Relaxed structures from a DFT study of Au on Ga's site at the As core of the Frank partial of vacancy type in GaAs (F-43m)

They can include metastable forms and reference structures, such as a clean host or a free molecule. Learned potentials proposed many of the starting structures, and made any amorphous part.

The defect in the dipole's cell (As308AuGa307), relaxed in r2SCAN:
616
Lattice="21.3215 -21.2769 -1.8854 20.0624 21.2769 1.9412 0 0 16.0337" pbc="T T T"
As 23.969 -11.88 0.048
Ga 26.291 -11.05 0.024
As 26.292 -8.591 0.031
Ga 21.701 -7.756 0.047
Ga 28.539 -7.624 0.004
As 33.074 -7.476 0.031
Ga 7.86 -6.641 0.041
As 21.71 -5.31 0.044
As 28.513 -5.215 0.02
Ga 24.012 -4.548 0.036
As 7.904 -4.175 0.029
Ga 30.556 -3.89 0.034
As 35.277 -3.744 0.05
Ga 10.268 -3.615 -0.043
Ga 3.34 -2.968 0.029
As 24.109 -2.114 0.031
Ga 29.548 -1.705 0.035
Ga 26.372 -1.229 0.018
As 3.476 -0.485 0.043
As 37.704 -0.359 0.048
As 19.093 -18.343 0.092
Ga 21.479 -17.581 0.095
As 21.579 -15.118 0.072
Ga 23.94 -14.344 0.058
Ga 16.942 -14.095 0.072
As 16.997 -11.628 0.06
Ga 19.345 -10.947 0.06
Ga 12.43 -10.399 0.074
As 19.377 -8.497 0.053
As 12.445 -7.945 0.083
Ga 14.816 -7.394 0.054
Ga 35.272 -6.273 0.051
As 14.852 -4.966 0.056
Ga 17.196 -4.33 0.06
Ga 37.633 -2.856 0.055
As 17.258 -1.913 0.08
Ga 19.572 -1.177 0.064
Ga 12.677 -0.573 0.093
Au 10.506 4.188 0.433
As 12.568 1.771 0.864
Ga 9.559 7.478 1.737
As 7.398 6.14 1.932
As 14.093 7.65 1.947
As 9.566 9.966 1.86
Ga 11.692 11.307 1.907
Ga 27.474 -14.309 2.008
As 27.481 -11.804 2.031
Ga 29.7 -10.649 1.984
As 29.766 -8.181 2.02
Ga 25.151 -7.772 2.036
Ga 31.894 -6.8 2.035
As 25.151 -5.321 2.039
Ga 27.411 -4.393 2.023
As 31.89 -4.287 2.038
As 4.489 -3.849 2.031
Ga 6.875 -3.184 2.038
Ga 34.052 -2.943 2.046
As 27.73 -1.961 2.028
As 13.708 -1.721 2.042
Ga 23.01 -1.255 2.044
As 7.136 -0.685 2.029
As 34.063 -0.311 2.04
Ga 4.789 0.308 2.021
Ga 31.875 0.991 2.029
As 23.018 1.172 2.038
Ga 25.32 1.95 2.03
Ga 18.535 2.095 2.05
As 4.958 2.804 2.018
As 32.155 3.475 2.02
Ga 7.394 3.559 1.981
Ga 34.538 4.032 2.022
As 25.312 4.357 2.022
As 18.527 4.522 2.032
Ga 27.655 4.928 2.019
Ga 20.821 5.3 2.021
As 34.65 6.521 2.01
As 27.73 7.361 2.004
As 20.845 7.738 1.994
Ga 30.107 7.866 2.006
Ga 23.161 8.476 1.997
Ga 16.333 8.573 1.978
As 30.125 10.323 1.997
As 23.186 10.919 1.982
As 16.309 11.017 1.957
Ga 25.526 11.601 1.988
Ga 18.611 11.858 1.968
As 25.558 14.047 1.976
As 18.632 14.315 1.956
Ga 20.97 15.097 1.966
As 21.033 17.556 1.958
As 22.665 -18.41 2.103
Ga 17.926 -17.486 2.093
As 25.122 -15.154 2.062
As 18.056 -15.005 2.079
Ga 20.419 -14.275 2.075
As 20.476 -11.811 2.065
As 13.547 -11.333 2.067
Ga 22.814 -11.047 2.052
Ga 15.901 -10.719 2.07
As 22.839 -8.588 2.05
As 15.926 -8.272 2.068
As 8.957 -7.568 2.051
Ga 18.272 -7.626 2.062
Ga 11.307 -6.965 2.057
As 18.302 -5.191 2.061
As 11.319 -4.482 2.056
Ga 20.616 -4.46 2.054
Ga 13.728 -4.117 2.052
As 20.705 -2.025 2.053
Ga 16.089 -1.086 2.067
Ga 38.942 0.453 2.051
As 16.269 1.306 2.061
Ga 13.932 5.263 2.204
As 11.537 4.804 2.766
As 12.779 1.489 3.385
As 10.843 6.948 3.742
Ga 12.908 8.293 3.932
As 12.898 10.719 3.936
As 15.148 14.247 3.947
As 17.496 17.594 3.949
As 19.957 20.872 3.949
Ga 26.28 -11.049 4.036
As 26.285 -8.588 4.042
As 12.448 -7.935 4.039
Ga 28.519 -7.595 4.018
As 33.07 -7.469 4.047
As 28.501 -5.195 4.032
Ga 24.017 -4.552 4.049
Ga 30.555 -3.888 4.038
Ga 3.342 -2.966 4.027
As 17.264 -1.915 4.046
Ga 29.546 -1.704 4.016
Ga 19.576 -1.173 4.044
Ga 26.375 -1.236 4.046
As 3.483 -0.484 4.001
Ga 1.149 0.394 3.996
As 30.537 0.495 4.038
Ga 35.354 0.514 4.035
As 26.409 1.145 4.047
Ga 21.891 2.017 4.035
Ga 15.085 2.107 4.001
As 35.61 3.048 4.031
Ga 3.735 3.645 3.989
As 28.74 4.116 4.042
As 21.924 4.451 4.028
Ga 31.126 4.48 4.037
Ga 24.23 5.192 4.038
As 31.213 6.938 4.016
Ga 33.575 7.483 4.018
As 24.278 7.621 4
As 17.448 7.772 3.997
Ga 26.617 8.275 3.987
Ga 19.742 8.583 4.003
As 26.643 10.709 3.985
As 19.75 11.029 3.978
Ga 29.017 11.25 3.998
Ga 15.135 11.772 3.957
Ga 22.075 11.791 3.985
As 22.113 14.246 3.973
Ga 24.465 14.959 3.982
Ga 17.464 15.125 3.958
Ga 19.862 18.395 3.957
As 19.093 -18.343 4.1
Ga 21.477 -17.583 4.102
As 21.577 -15.119 4.081
Ga 23.936 -14.344 4.067
Ga 16.942 -14.1 4.084
As 23.962 -11.879 4.058
As 16.998 -11.632 4.079
Ga 19.346 -10.948 4.072
Ga 12.437 -10.389 4.056
As 19.379 -8.498 4.069
Ga 21.704 -7.758 4.059
Ga 14.816 -7.375 4.074
Ga 7.856 -6.642 4.058
Ga 35.271 -6.268 4.059
As 21.714 -5.313 4.061
As 14.845 -4.943 4.072
Ga 17.196 -4.332 4.064
As 7.895 -4.172 4.062
As 35.276 -3.741 4.05
Ga 37.632 -2.854 4.063
As 24.11 -2.117 4.054
Ga 12.706 -0.812 4.09
As 37.702 -0.357 4.053
Ga 8.229 0.1 4.136
As 19.599 1.258 4.063
As 8.573 2.59 4.057
As 15.201 4.493 4.103
Ga 17.459 5.341 4.056
Ga 10.264 -3.65 4.161
Ga 11.066 3.004 4.315
As 10.343 -1.228 4.781
Ga 28.62 1.826 4.801
Ga 9.521 7.382 5.8
As 9.579 9.908 5.844
As 7.337 6.152 5.902
Ga 11.682 11.314 5.932
Ga 27.478 -14.309 6.046
As 27.482 -11.804 6.037
Ga 29.701 -10.649 5.966
As 29.767 -8.178 6.01
Ga 31.889 -6.783 6.043
Ga 27.416 -4.391 6.046
As 31.886 -4.27 6.048
As 4.463 -3.852 6.038
As 27.753 -1.961 6.046
As 34.124 -0.339 6.049
Ga 4.654 0.336 6.024
Ga 31.934 0.87 6.04
As 22.952 1.166 6.049
Ga 25.231 1.91 6.039
As 4.941 2.819 5.994
As 32.152 3.412 6.03
Ga 7.367 3.603 6.001
Ga 34.522 4.024 6.034
As 25.35 4.34 6.025
Ga 27.678 5.061 6.023
Ga 20.841 5.295 6.042
As 34.648 6.513 6.025
As 13.997 7.498 5.96
As 27.715 7.458 6.011
As 20.873 7.736 6.001
Ga 30.11 7.885 6.014
Ga 16.258 8.502 5.991
Ga 23.182 8.482 6.004
As 30.134 10.337 6.005
As 23.193 10.922 5.99
As 16.282 10.968 5.967
Ga 25.536 11.584 5.996
Ga 18.592 11.836 5.978
As 25.56 14.035 5.988
As 18.622 14.299 5.965
Ga 20.964 15.09 5.972
As 21.033 17.552 5.962
As 22.671 -18.408 6.108
Ga 17.925 -17.487 6.101
As 25.124 -15.15 6.074
As 18.058 -15.007 6.089
Ga 20.42 -14.275 6.085
As 20.478 -11.812 6.076
As 13.537 -11.308 6.076
Ga 22.815 -11.046 6.066
Ga 15.895 -10.71 6.084
As 22.843 -8.588 6.063
As 15.915 -8.259 6.087
Ga 25.154 -7.772 6.052
As 8.973 -7.575 6.059
Ga 18.265 -7.622 6.074
Ga 11.356 -7.088 6.07
As 25.156 -5.32 6.053
As 18.288 -5.187 6.076
As 11.41 -4.661 6.072
Ga 20.604 -4.459 6.064
Ga 13.754 -4.038 6.077
Ga 6.829 -3.171 6.06
Ga 34.067 -2.954 6.055
As 20.662 -2.024 6.067
As 13.88 -1.607 6.066
Ga 22.977 -1.262 6.054
Ga 16.226 -1.048 6.064
As 6.913 -0.64 6.079
Ga 38.949 0.452 6.058
As 16.149 1.355 6.068
Ga 18.461 2.107 6.051
As 18.549 4.533 6.07
Ga 14.01 5.049 6.134
As 12.066 3.472 6.544
As 10.371 -1.189 7.303
Ga 28.62 1.83 7.274
Ga 12.697 -0.519 7.91
As 10.669 6.916 7.85
As 12.873 10.657 7.94
Ga 28.54 -7.622 8.037
As 28.514 -5.213 8.046
As 7.913 -4.169 8.042
Ga 10.275 -3.612 7.971
Ga 3.345 -2.96 8.043
Ga 26.372 -1.229 8.038
Ga 8.326 0.204 7.953
Ga 1.147 0.395 8.031
As 30.535 0.497 8.039
As 26.407 1.151 8.033
As 35.61 3.045 8.038
Ga 3.743 3.651 7.992
As 28.738 4.125 8.013
As 21.946 4.449 8.042
Ga 31.126 4.483 8.018
Ga 24.246 5.191 8.016
As 31.213 6.942 8.018
Ga 33.573 7.501 8.023
As 24.281 7.621 8.014
As 17.472 7.795 7.989
Ga 12.841 8.198 7.952
Ga 26.618 8.274 8.033
Ga 19.766 8.593 7.996
As 26.643 10.707 8.012
As 19.758 11.036 7.983
Ga 29.014 11.248 8.009
Ga 15.112 11.75 7.961
Ga 22.082 11.795 7.991
As 15.139 14.237 7.953
As 22.111 14.247 7.98
Ga 24.46 14.956 7.986
Ga 17.459 15.122 7.964
As 17.497 17.594 7.955
Ga 19.869 18.398 7.964
As 19.981 20.876 7.955
As 19.093 -18.344 8.105
Ga 21.477 -17.58 8.107
As 21.58 -15.118 8.09
Ga 23.94 -14.341 8.083
Ga 16.945 -14.095 8.093
As 23.969 -11.878 8.069
As 17 -11.628 8.086
Ga 26.291 -11.05 8.055
Ga 19.348 -10.946 8.081
Ga 12.434 -10.391 8.093
As 26.294 -8.591 8.054
As 19.379 -8.495 8.077
As 12.445 -7.933 8.104
Ga 21.703 -7.756 8.068
As 33.068 -7.463 8.051
Ga 14.805 -7.343 8.091
Ga 7.867 -6.638 8.056
Ga 35.271 -6.269 8.07
As 21.71 -5.309 8.067
As 14.827 -4.897 8.105
Ga 24.013 -4.549 8.057
Ga 17.186 -4.315 8.08
Ga 30.557 -3.887 8.056
As 35.276 -3.741 8.067
Ga 37.632 -2.856 8.072
As 24.107 -2.114 8.055
As 17.236 -1.897 8.108
Ga 29.547 -1.703 8.055
Ga 19.558 -1.169 8.085
As 3.484 -0.475 8.052
As 37.703 -0.358 8.064
Ga 35.355 0.512 8.061
As 19.582 1.261 8.055
Ga 21.881 2.016 8.058
Ga 15.066 2.126 8.121
As 8.547 2.843 8.055
Ga 17.465 5.374 8.083
Ga 10.606 4.459 8.23
As 15.207 4.524 8.157
As 12.671 1.87 8.38
Ga 9.445 7.588 9.826
As 9.518 10.041 9.9
Ga 11.683 11.325 9.936
Ga 27.412 -4.391 10.046
As 4.499 -3.837 10.045
Ga 6.888 -3.171 10.045
As 27.731 -1.96 10.049
As 7.162 -0.655 10.028
Ga 4.794 0.311 10.031
Ga 31.876 0.992 10.046
Ga 25.31 1.953 10.049
As 4.916 2.814 10.019
As 32.155 3.476 10.038
Ga 7.294 3.622 10.016
Ga 34.538 4.033 10.04
As 25.311 4.36 10.044
Ga 27.654 4.93 10.039
Ga 20.862 5.307 10.047
As 7.336 6.191 9.961
As 34.651 6.521 10.028
As 27.732 7.364 10.023
As 14.1 7.644 9.951
As 20.863 7.745 10.013
Ga 30.109 7.869 10.025
Ga 23.174 8.483 10.015
Ga 16.348 8.58 9.986
As 30.129 10.328 10.015
As 23.195 10.926 10
As 16.309 11.022 9.97
Ga 25.534 11.607 10.005
Ga 18.615 11.863 9.983
As 25.565 14.054 9.993
As 18.634 14.319 9.973
Ga 20.974 15.101 9.982
As 21.037 17.561 9.974
As 22.653 -18.412 10.116
Ga 17.93 -17.49 10.11
As 25.119 -15.153 10.092
As 18.06 -15.009 10.096
Ga 20.422 -14.278 10.096
Ga 27.469 -14.304 10.087
As 20.479 -11.814 10.084
As 27.478 -11.801 10.068
As 13.548 -11.328 10.085
Ga 22.816 -11.049 10.076
Ga 15.898 -10.703 10.088
Ga 29.697 -10.645 10.064
As 22.842 -8.59 10.07
As 15.92 -8.248 10.087
As 29.766 -8.177 10.059
Ga 25.153 -7.774 10.059
As 8.968 -7.553 10.069
Ga 18.27 -7.613 10.081
Ga 11.317 -6.936 10.076
Ga 31.895 -6.797 10.064
As 25.153 -5.322 10.058
As 18.291 -5.176 10.084
Ga 20.608 -4.452 10.073
As 11.321 -4.442 10.079
As 31.891 -4.285 10.059
Ga 13.698 -3.931 10.081
Ga 34.053 -2.942 10.065
As 20.689 -2.015 10.075
As 13.617 -1.479 10.085
Ga 22.999 -1.25 10.062
Ga 16.052 -1.052 10.092
As 34.064 -0.31 10.057
Ga 38.941 0.452 10.066
As 23.003 1.177 10.061
As 16.235 1.333 10.082
Ga 18.516 2.102 10.07
As 18.578 4.53 10.067
Ga 14.046 5.25 10.168
As 11.583 4.79 10.544
As 10.844 6.903 11.683
Ga 12.909 8.275 11.938
As 12.894 10.706 11.945
Ga 3.341 -2.969 12.041
Ga 29.548 -1.703 12.035
As 3.482 -0.485 12.009
Ga 1.146 0.392 12.008
As 8.404 2.601 12.043
As 35.612 3.047 12.048
Ga 3.714 3.648 12.017
As 31.214 6.941 12.034
Ga 33.577 7.487 12.035
As 24.282 7.625 12.021
As 17.463 7.798 12.009
Ga 26.621 8.281 12.006
Ga 19.756 8.597 12.017
As 26.65 10.716 12.004
As 19.757 11.041 11.994
Ga 29.025 11.262 12.015
Ga 15.132 11.766 11.974
Ga 22.083 11.8 12.001
As 15.146 14.243 11.962
As 22.12 14.255 11.989
Ga 24.473 14.968 11.998
Ga 17.463 15.124 11.975
As 17.496 17.593 11.965
Ga 19.863 18.395 11.973
As 19.957 20.872 11.961
As 19.096 -18.346 12.118
Ga 21.481 -17.586 12.126
As 21.579 -15.123 12.103
Ga 23.938 -14.349 12.1
Ga 16.942 -14.102 12.097
As 23.963 -11.883 12.082
As 16.999 -11.634 12.087
Ga 26.28 -11.051 12.072
Ga 19.346 -10.948 12.086
Ga 12.44 -10.379 12.072
As 26.285 -8.59 12.066
As 19.379 -8.497 12.081
As 12.447 -7.921 12.055
Ga 21.703 -7.757 12.074
Ga 28.518 -7.593 12.051
As 33.077 -7.484 12.063
Ga 14.803 -7.323 12.078
Ga 7.859 -6.636 12.072
Ga 35.273 -6.273 12.077
As 21.712 -5.311 12.073
As 28.502 -5.193 12.056
As 14.817 -4.87 12.077
Ga 24.015 -4.549 12.064
Ga 17.18 -4.307 12.085
As 7.896 -4.165 12.075
Ga 30.556 -3.887 12.06
As 35.277 -3.744 12.067
Ga 37.632 -2.855 12.08
As 24.108 -2.115 12.067
As 17.23 -1.887 12.072
Ga 19.552 -1.159 12.064
Ga 26.373 -1.232 12.061
As 37.703 -0.357 12.069
As 30.538 0.496 12.055
Ga 35.355 0.513 12.053
As 26.408 1.148 12.062
As 19.564 1.271 12.097
As 12.748 1.744 12.083
Ga 21.867 2.02 12.059
Ga 15.136 2.168 12.06
As 28.742 4.119 12.06
As 15.238 4.545 12.126
As 21.927 4.454 12.066
Ga 31.128 4.482 12.055
Ga 24.233 5.194 12.065
Ga 17.492 5.375 12.067
Ga 10.261 -3.628 12.189
Ga 8.222 0.079 12.165
Ga 10.762 3.255 12.199
Ga 12.688 -0.647 12.285
As 10.336 -1.214 12.842
Ga 28.621 1.828 12.815
As 7.372 6.113 13.945
Ga 9.625 7.25 13.898
As 9.622 9.829 13.868
Ga 29.732 -10.691 13.981
As 29.777 -8.208 14.023
Ga 4.634 0.322 14.044
As 4.9 2.802 14.016
As 32.154 3.412 14.046
As 25.352 4.341 14.048
Ga 27.68 5.063 14.043
As 34.648 6.513 14.041
As 13.992 7.48 13.96
As 27.717 7.461 14.03
As 20.864 7.735 14.021
Ga 30.112 7.89 14.031
Ga 16.241 8.494 13.999
Ga 23.175 8.481 14.023
As 30.137 10.344 14.022
As 23.192 10.922 14.007
As 16.281 10.963 13.981
Ga 11.689 11.291 13.954
Ga 25.536 11.586 14.013
Ga 18.588 11.833 13.994
As 25.562 14.038 14.005
As 18.622 14.297 13.981
Ga 20.963 15.089 13.989
As 21.032 17.551 13.977
As 22.673 -18.412 14.135
Ga 17.927 -17.489 14.118
As 25.141 -15.16 14.097
As 18.056 -15.009 14.104
Ga 20.416 -14.278 14.102
Ga 27.51 -14.335 14.08
As 20.475 -11.814 14.091
As 27.498 -11.822 14.058
As 13.537 -11.308 14.09
Ga 22.811 -11.047 14.083
Ga 15.894 -10.711 14.085
As 22.84 -8.588 14.078
As 15.915 -8.261 14.072
Ga 25.15 -7.768 14.067
As 8.97 -7.572 14.076
Ga 18.264 -7.621 14.083
Ga 11.354 -7.085 14.089
Ga 31.892 -6.798 14.058
As 25.154 -5.317 14.067
As 18.287 -5.186 14.081
As 11.405 -4.659 14.092
Ga 20.602 -4.458 14.074
Ga 27.412 -4.385 14.061
As 31.89 -4.282 14.064
Ga 13.744 -4.017 14.121
As 4.45 -3.865 14.056
Ga 6.814 -3.189 14.073
Ga 34.068 -2.959 14.072
As 20.66 -2.023 14.073
As 27.751 -1.956 14.06
Ga 22.975 -1.261 14.066
Ga 16.202 -1.026 14.108
As 6.883 -0.673 14.086
As 34.125 -0.342 14.065
Ga 38.951 0.449 14.075
Ga 31.936 0.87 14.056
As 22.951 1.166 14.061
Ga 25.231 1.912 14.053
Ga 18.426 2.11 14.107
Ga 7.314 3.566 14.078
Ga 34.525 4.023 14.05
As 18.511 4.538 14.107
Ga 13.858 5.004 14.075
Ga 20.814 5.295 14.072
As 13.859 -1.585 14.194
As 16.103 1.378 14.163
As 12.1 3.194 14.188
Ga 28.621 1.829 15.287
As 10.351 -1.185 15.366
As 10.871 6.67 15.873
Ga 8.261 0.162 15.978
As 26.41 1.151 16.045
As 8.538 2.685 16.031
Ga 3.75 3.639 16.034
As 28.741 4.123 16.029
Ga 31.128 4.482 16.034
Ga 24.236 5.191 16.035
As 31.214 6.942 16.033
Ga 33.572 7.501 16.038
As 24.276 7.62 16.032
As 17.436 7.771 16.006
Ga 12.837 8.185 15.961
Ga 19.734 8.574 16.012
As 12.896 10.647 15.952
As 26.641 10.706 16.029
As 19.744 11.021 16
Ga 29.012 11.25 16.026
Ga 15.117 11.751 15.977
Ga 22.069 11.783 16.008
As 15.144 14.237 15.97
As 22.102 14.237 15.997
Ga 24.45 14.946 16.003
Ga 17.461 15.123 15.981
As 17.499 17.595 15.972
Ga 19.87 18.398 15.981
As 19.983 20.875 15.971
Ga 1.146 0.393 16.052
As 30.536 0.495 16.054
Ga 35.356 0.51 16.077
As 19.597 1.254 16.073
Ga 21.889 2.014 16.074
As 35.611 3.043 16.055
As 21.934 4.448 16.062
Ga 17.332 5.342 16.098
Ga 26.615 8.274 16.05
Ga 14.946 2.117 16.241
As 15.036 4.522 16.17
